| crystal | space group | case | functional | remark | result | experiment |
|---|---|---|---|---|---|---|
| ZrV3P2 | Pmn21 | no spin | r2SCAN | - | formation energy from the elements -1.0 eV per atom | - |
| As3Cs3Na2Rb4 | P-3m1 | - | r2SCAN+rVV10 | - | V/N 35 Å³ per atom | - |
| MnO(OH)·H2O | P2_1 | - | r2SCAN+rVV10 | - | crystallographic density Dx 3.36 g cm⁻³; decomposition energy ΔEd (compound minus competing phases) 29 meV/atom; crystal binding energy relative to isolated atoms 4.15 eV per atom | - |
| Ge2O7Pb2Pd | C2/c | - | r2SCAN | - | magnetization M 0.0 Bohr magnetons per atom | - |
| cubic Cl3CsSr | - | - | r2SCAN+rVV10 | - | crystallographic density Dx 3.05 g cm⁻³; decomposition energy ΔEd (compound minus competing phases) 36 meV/atom; crystal binding energy relative to isolated atoms 4.01 eV per atom | - |
| Bi2SSe2 | P3m1 | - | r2SCAN+D4 | - | crystallographic density Dx 7.02 g cm⁻³; decomposition energy ΔEd (compound minus competing phases) 25 meV/atom | - |
| K2O3Po | Cm | - | HSE06 | - | magnetization M 0.0 Bohr magnetons per atom | - |
| As2CaIn2 | P6_3/mmc | - | r2SCAN+rVV10 | - | bulk modulus 55 GPa | - |
| La2S6SnTh | P2_1/m | - | r2SCAN+rVV10 | - | V/N 25 Å³ per atom | - |
| NTeU | P4/nmm | - | r2SCAN | the magnetic order is undecided | maximum magnetic moment on an individual atom 1.13 μB; Js 0.18 T; magnitude of the spin polarization at the Fermi level 98 %; E(lowest non-FM order) − E(FM) 3 meV per magnetic atom | - |
| SnBrCl | Pnma | - | PBE | - | formation energy from the elements -0.9 eV per atom | - |
| NbS4Ta | P-6m2 | - | rev-vdW-DF2 | - | calculated bandgap energy 0.0 eV | - |
| Al6Si4C7N2 | R-3m | no spin | r2SCAN | - | crystallographic density Dx 3.12 g cm⁻³; crystal binding energy relative to isolated atoms 5.87 eV per atom; DOS at the Fermi level 0.04 per eV per atom | - |
| MnP-type GeNi | - | - | r2SCAN | - | shear modulus G 71 GPa; elastic modulus 184 GPa | - |
| Br6Cs3La | P2_1/c | - | r2SCAN+rVV10 | - | magnetization M 0.0 Bohr magnetons per atom | - |
| Cs2CdCoO4 | P21/m | - | r2SCAN+U | - | V/N 19 Å³ per atom | - |
| GdU2O5F | Imm2 | - | HSE06 | - | formation energy from the elements -3.8 eV per atom | - |
| NaIn2PS2 | I-4m2 | - | r2SCAN | - | calculated smallest direct band-gap energy Eg,dir 1.52 eV | - |
| As3H3Nd4 | I-43d | - | r2SCAN+rVV10 | 4f moments left out | magnetization M 0.0 Bohr magnetons per atom | - |
| NaBeP | P-6m2 | - | r2SCAN+rVV10 | - | crystallographic density Dx 2.03 g cm⁻³; decomposition energy ΔEd (compound minus competing phases) 24 meV/atom; crystal binding energy relative to isolated atoms 3.41 eV per atom | - |
| IrSiTa | Pnma | - | PBE | - | magnetization M 0.0 Bohr magnetons per atom | - |
| NiSbAs | Pmn21 | - | r2SCAN | - | bulk modulus 109 GPa | - |
| InLu2Pd4Zn | P4/mmm | - | PBE | - | V/N 18 Å³ per atom | - |
| CaTi(BO3)2 | R-3 | - | an optimally tuned hybrid | - | calculated bandgap energy 6.0 eV | - |
| B6ReW2 | Cmcm | no spin | PBE | - | crystallographic density Dx 12.08 g cm⁻³; crystal binding energy relative to isolated atoms 7.29 eV per atom; DOS at the Fermi level 0.26 per eV per atom | - |
| (C5H10PN)(CH2PN) | P1 | - | r2SCAN+D4 | - | magnetization M 0.0 Bohr magnetons per atom | - |
| BeCs2O4Si | Cm | - | r2SCAN+rVV10 | - | formation energy from the elements -2.6 eV per atom | - |
| CsCuH4 | P4/mmm | - | r2SCAN | - | V/N 19 Å³ per atom | - |
| H2O3Se | P-1 | - | r2SCAN+D4 | - | crystallographic density Dx 3.08 g cm⁻³; decomposition energy ΔEd (compound minus competing phases) 11 meV/atom | H2O3Se (P212121): density = 3 g/cm³ (288 K) |
| Li2NiSi | F-43m | - | r2SCAN | - | crystallographic density Dx 3.67 g cm⁻³; decomposition energy ΔEd (compound minus competing phases) 43 meV/atom; crystal binding energy relative to isolated atoms 3.46 eV per atom; DOS at the Fermi level 0.40 per eV per atom | - |
| CClLuN2 | Cccm | - | PBE | - | calculated bandgap energy 2.9 eV | - |
| Co2MnO4Zn | Pm | - | r2SCAN+U+rVV10 | - | V/N 12 Å³ per atom | - |